We ran MS0 on YAgTe2 in Pmm2 and found that its volume per atom is 28.8 Å^3/atom.
When BaCuAg in Amm2, orthorhombic is calculated with hybrid DFT (HSE06), the volume per atom is 28.3 Å^3/atom.
We ran hybrid DFT (HSE06) on InAu<sub>2</sub>Al in P4/mmm, tetragonal and found that its volume per atom is 18.4 Å^3/atom.
We ran MS0 on Mg<sub>2</sub>LaAg in F-43m, cubic and found that its volume per atom is 24.1 Å^3/atom.
We ran hybrid DFT (HSE06) on ZrNiGeSi in Pmn2<sub>1</sub>, orthorhombic and found that its volume per atom is 15.0 Å^3/atom.
We ran rev-vdW-DF2 on ZrPdAl in P6<sub>3</sub>/mmc, hexagonal and found that its volume per atom is 17.6 Å^3/atom.
When InAl3P3Bi in P3m1 (at 1.5 GPa) is calculated with N12, the volume per atom is 23.0 Å^3/atom.
When K<sub>2</sub>HgSiSe<sub>4</sub> in I-42m, tetragonal (-1.2% uniaxial strain along [001]) is calculated with DFT (r2SCAN), the volume per atom is 27.4 Å^3/atom.
We ran HISS on Ti<sub>2</sub>HfNbC<sub>4</sub> in P4mm, tetragonal and found that its volume per atom is 10.8 Å^3/atom.
When Ir<sub>2</sub>CuZn<sub>4</sub> in Cmmm, orthorhombic is calculated with SevenNet-l3i5 (machine-learned potential), the volume per atom is 15.1 Å^3/atom.
When Zn5S2SeTe2 in Cm is calculated with PET-OMat-S (machine-learned potential), the volume per atom is 24.4 Å^3/atom.
When TaSi<sub>2</sub>C<sub>3</sub> in Imm2, orthorhombic is calculated with hybrid DFT (HSE06), the volume per atom is 11.5 Å^3/atom.